Calculated properties

Zirconium substituting for gallium (ZrGa) in GaP (q = -1, S = 1, ~Td) was studied in HSE06, where its N↑ − N↓ summed over all Ga atoms equals 0.37 electrons, its N↑ − N↓ summed over all P atoms equals 0.49 electrons and its N↑ − N↓ summed over all Zr atoms equals 1.14 electrons.
Rhenium substituting for gallium (ReGa) in GaN (charge q = +2, electron spin 1, symmetry ≈ C_3v) was studied in HSE06, where its N↑ − N↓ summed over all Ga atoms equals 0.17 electrons, its N↑ − N↓ summed over all N atoms equals 0.45 electrons and its N↑ − N↓ summed over all Re atoms equals 1.37 electrons.
Within HSE06, S on O's site in β-Ga2O3 (C2/m) (charge +1, spin 1/2, on the O site with 3 Ga at a mean 1.91 Å, about C1 symmetry) (remark: this charge is never the stable one) is found to have a N↑ − N↓ summed over all Ga atoms of 0.03 electrons, a N↑ − N↓ summed over all O atoms of 0.41 electrons and a N↑ − N↓ summed over all S atoms of 0.56 electrons.
A gallium–platinum defect pair (GaSi–PtSi) in Si (Q = 0, S = 1/2, point group ~Cs) was studied in PBEsol on HSE06 geometries, where its N↑ − N↓ summed over all Ga atoms equals 0.02 electrons, its N↑ − N↓ summed over all Pt atoms equals 0.17 electrons and its N↑ − N↓ summed over all Si atoms equals 0.81 electrons.
Ga on Sn's site next to Zn on Sn's site in rutile SnO2 (P42/mnm) (charge -2, spin 1/2, about Cs symmetry) was studied in HSE06, where its N↑ − N↓ summed over all Ga atoms equals -0.01 electrons, its N↑ − N↓ summed over all O atoms equals 1.02 electrons, its N↑ − N↓ summed over all Sn atoms equals -0.01 electrons and its N↑ − N↓ summed over all Zn atoms equals 0.00 electrons.
Within PBEsol on HSE06 geometries, a hafnium–lithium defect pair (HfIn–LiZn) in ZnGaInO4 (P2/m) (Ga/Zn row ordering, q = +1, S = 1/2, In site (6 × O, mean distance 2.19 Å), ~C1 symmetry) is found to have a N↑ − N↓ summed over all Ga atoms of -0.01 electrons, a N↑ − N↓ summed over all Hf atoms of 0.00 electrons, a N↑ − N↓ summed over all In atoms of 0.00 electrons, a N↑ − N↓ summed over all Li atoms of 0.00 electrons, a N↑ − N↓ summed over all O atoms of 0.94 electrons and a N↑ − N↓ summed over all Zn atoms of 0.07 electrons.